Crystal	Symmetry	Functional	Remark	Result
Cu2HgSiTe3S	Cm	r²SCAN+SOC	The undoped crystal's own electrons and holes change the coefficient by 10 μV/K or more up to 10¹⁸ per cm³ at 300 K, up to 10¹⁹ at 600 K and up to 10²⁰ at 900 K, and the second set's often at heavier doping and lower temperature too. Those values, of which some even have their sign reversed, hang on the gap, and on giving electrons and holes the same relaxation time. r2SCAN usually makes a gap too narrow. HSE06 gives these bands a gap of 0.70 eV	intrinsic conductivity per unit relaxation time (σ/τ) along the best-conducting principal axis at T = 300 K 0.041 ×10¹⁸ per Ω m s; intrinsic conductivity per unit relaxation time (σ/τ) along the best-conducting principal axis at T = 600 K 0.61 ×10¹⁸ per Ω m s; intrinsic conductivity per unit relaxation time (σ/τ) along the best-conducting principal axis at T = 900 K 2.1 ×10¹⁸ per Ω m s; σ_2/τ (undoped, 300 K) 0.033 ×10¹⁸ per Ω m s; σ_2/τ (undoped, 600 K) 0.49 ×10¹⁸ per Ω m s; σ_2/τ (undoped, 900 K) 1.7 ×10¹⁸ per Ω m s
marcasite-type OsAs2	-	r²SCAN+SOC	The undoped crystal's own electrons and holes change the coefficient by 10 μV/K or more up to 10¹⁸ per cm³ at 600 K and up to 10¹⁹ at 900 K, and the second set's often at heavier doping and lower temperature too. Those values, of which some even have their sign reversed, hang on the gap, and on giving electrons and holes the same relaxation time. r2SCAN usually makes a gap too narrow. HSE06 gives these bands a gap of 1.20 eV	intrinsic electrical conductivity in the a direction divided by the relaxation time at 600 K 0.012 ×10¹⁸ per Ω m s; intrinsic electrical conductivity in the a direction divided by the relaxation time at 900 K 0.23 ×10¹⁸ per Ω m s; σ_b/τ (undoped, 600 K) 0.0079 ×10¹⁸ per Ω m s; σ_b/τ (undoped, 900 K) 0.20 ×10¹⁸ per Ω m s; undoped electrical conductivity over relaxation time along the c axis at 600 K 0.012 ×10¹⁸ per Ω m s; undoped electrical conductivity over relaxation time along the c axis at 900 K 0.27 ×10¹⁸ per Ω m s
indium(II) telluride	R-3m, #166	r²SCAN+SOC	The undoped crystal's own electrons and holes change the coefficient by 10 μV/K or more up to 10¹⁸ per cm³ at 600 K and up to 10¹⁹ at 900 K, and the second set's often at heavier doping and lower temperature too. Those values hang on the gap, and on giving electrons and holes the same relaxation time. r2SCAN usually makes a gap too narrow. HSE06 gives these bands a gap of 0.84 eV	intrinsic electrical conductivity in the a direction divided by the relaxation time at 300 K 2.7e-05 ×10¹⁸ per Ω m s; intrinsic electrical conductivity in the a direction divided by the relaxation time at 600 K 0.016 ×10¹⁸ per Ω m s; intrinsic electrical conductivity in the a direction divided by the relaxation time at 900 K 0.17 ×10¹⁸ per Ω m s; undoped electrical conductivity over relaxation time along the c axis at 300 K 8.8e-05 ×10¹⁸ per Ω m s; undoped electrical conductivity over relaxation time along the c axis at 600 K 0.044 ×10¹⁸ per Ω m s; undoped electrical conductivity over relaxation time along the c axis at 900 K 0.44 ×10¹⁸ per Ω m s
Bi6GeSe10	R-3m	HSE06+SOC	-	intrinsic electrical conductivity in the a direction divided by the relaxation time at 300 K 0.024 ×10¹⁸ per Ω m s; intrinsic electrical conductivity in the a direction divided by the relaxation time at 600 K 0.40 ×10¹⁸ per Ω m s; intrinsic electrical conductivity in the a direction divided by the relaxation time at 900 K 1.4 ×10¹⁸ per Ω m s
AsTeSe	C2/m, #12	r²SCAN+SOC	The undoped crystal's own electrons and holes change the coefficient by 10 μV/K or more up to 10¹⁹ per cm³ at 600 K and up to 10¹⁹ at 900 K, and the second set's often at heavier doping and lower temperature too. Those values hang on the gap, and on giving electrons and holes the same relaxation time. r2SCAN usually makes a gap too narrow. HSE06 gives these bands a gap of 0.43 eV	undoped electrical conductivity over relaxation time at 300 K 0.021 ×10¹⁸ per Ω m s; undoped electrical conductivity over relaxation time at 600 K 0.48 ×10¹⁸ per Ω m s; undoped electrical conductivity over relaxation time at 900 K 2.3 ×10¹⁸ per Ω m s
SmCuPb	P63mc	DFT-HSE06	-	intrinsic electrical conductivity in the a direction divided by the relaxation time at 300 K 100 ×10¹⁸ per Ω m s; intrinsic electrical conductivity in the a direction divided by the relaxation time at 600 K 100 ×10¹⁸ per Ω m s; intrinsic electrical conductivity in the a direction divided by the relaxation time at 900 K 100 ×10¹⁸ per Ω m s; undoped electrical conductivity over relaxation time along the c axis at 300 K 38 ×10¹⁸ per Ω m s; undoped electrical conductivity over relaxation time along the c axis at 600 K 39 ×10¹⁸ per Ω m s; undoped electrical conductivity over relaxation time along the c axis at 900 K 42 ×10¹⁸ per Ω m s
Cd5TeS4	R3m, #160	HSE06+SOC	-	undoped electrical conductivity over relaxation time at 300 K 0.0027 ×10¹⁸ per Ω m s; undoped electrical conductivity over relaxation time at 600 K 0.12 ×10¹⁸ per Ω m s; undoped electrical conductivity over relaxation time at 900 K 0.53 ×10¹⁸ per Ω m s
CuNb13O33	C2/m, #12	r²SCAN+SOC	The undoped crystal's own electrons and holes change the coefficient by 10 μV/K or more up to 10¹⁹ per cm³ at 900 K, and the second set's often at heavier doping and lower temperature too. Those values, of which some even have their sign reversed, hang on the gap, and on giving electrons and holes the same relaxation time. r2SCAN usually makes a gap too narrow. HSE06 gives these bands a gap of 1.96 eV; The holes are so heavy that they may hop rather than move in bands, which the calculation assumes	undoped electrical conductivity over relaxation time at 600 K 0.00048 ×10¹⁸ per Ω m s; undoped electrical conductivity over relaxation time at 900 K 0.015 ×10¹⁸ per Ω m s
SrCuAs	P63/mmc, #194	r²SCAN+SOC	The undoped crystal's own electrons and holes change the coefficient by 10 μV/K or more up to 10¹⁹ per cm³ at 300 K, up to 10¹⁹ at 600 K and up to 10²⁰ at 900 K, and the second set's often at heavier doping and lower temperature too. Those values hang on the gap, and on giving electrons and holes the same relaxation time. r2SCAN usually makes a gap too narrow. HSE06 gives these bands a gap of 0.49 eV	intrinsic electrical conductivity in the a direction divided by the relaxation time at 300 K 0.82 ×10¹⁸ per Ω m s; intrinsic electrical conductivity in the a direction divided by the relaxation time at 600 K 4.3 ×10¹⁸ per Ω m s; intrinsic electrical conductivity in the a direction divided by the relaxation time at 900 K 10 ×10¹⁸ per Ω m s; undoped electrical conductivity over relaxation time along the c axis at 300 K 0.15 ×10¹⁸ per Ω m s; undoped electrical conductivity over relaxation time along the c axis at 600 K 0.85 ×10¹⁸ per Ω m s; undoped electrical conductivity over relaxation time along the c axis at 900 K 2.0 ×10¹⁸ per Ω m s
Y4SnTe4	C2/m, #12	r²SCAN+SOC	The undoped crystal's own electrons and holes change the coefficient by 10 μV/K or more up to 10²⁰ per cm³ at 300 K, up to 10²⁰ at 600 K and up to 10²⁰ at 900 K, and the second set's often at heavier doping and lower temperature too. Those values, of which some even have their sign reversed, hang on the overlap, and on giving electrons and holes the same relaxation time. r2SCAN can close a real gap. HSE06 gives these bands no gap	undoped electrical conductivity over relaxation time along the third principal axis at 300 K 14 ×10¹⁸ per Ω m s; undoped electrical conductivity over relaxation time along the third principal axis at 600 K 16 ×10¹⁸ per Ω m s; undoped electrical conductivity over relaxation time along the third principal axis at 900 K 19 ×10¹⁸ per Ω m s
ZrSiSe	P4/nmm	r²SCAN+SOC	The undoped crystal's own electrons and holes change the coefficient by 10 μV/K or more up to 10²⁰ per cm³ at 300 K, up to 10²⁰ at 600 K and up to 10²¹ at 900 K, and the second set's often at heavier doping and lower temperature too. Those values hang on the overlap, and on giving electrons and holes the same relaxation time. r2SCAN can close a real gap. HSE06 gives these bands no gap	intrinsic electrical conductivity in the a direction divided by the relaxation time at 300 K 89 ×10¹⁸ per Ω m s; intrinsic electrical conductivity in the a direction divided by the relaxation time at 600 K 130 ×10¹⁸ per Ω m s; intrinsic electrical conductivity in the a direction divided by the relaxation time at 900 K 170 ×10¹⁸ per Ω m s; undoped electrical conductivity over relaxation time along the c axis at 300 K 28 ×10¹⁸ per Ω m s; undoped electrical conductivity over relaxation time along the c axis at 600 K 32 ×10¹⁸ per Ω m s; undoped electrical conductivity over relaxation time along the c axis at 900 K 37 ×10¹⁸ per Ω m s
Ca2Bi2O2Se3	C2/m, #12	r²SCAN+SOC	The undoped crystal's own electrons and holes change the coefficient by 10 μV/K or more up to 10¹⁸ per cm³ at 900 K, and the second set's often at heavier doping and lower temperature too. Those values hang on the gap, and on giving electrons and holes the same relaxation time. r2SCAN usually makes a gap too narrow. HSE06 gives these bands a gap of 0.97 eV	intrinsic conductivity per unit relaxation time (σ/τ) along the best-conducting principal axis at T = 600 K 0.0053 ×10¹⁸ per Ω m s; intrinsic conductivity per unit relaxation time (σ/τ) along the best-conducting principal axis at T = 900 K 0.13 ×10¹⁸ per Ω m s; σ_2/τ (undoped, 600 K) 0.0042 ×10¹⁸ per Ω m s; σ_2/τ (undoped, 900 K) 0.11 ×10¹⁸ per Ω m s; undoped electrical conductivity over relaxation time along the third principal axis at 600 K 0.00064 ×10¹⁸ per Ω m s; undoped electrical conductivity over relaxation time along the third principal axis at 900 K 0.017 ×10¹⁸ per Ω m s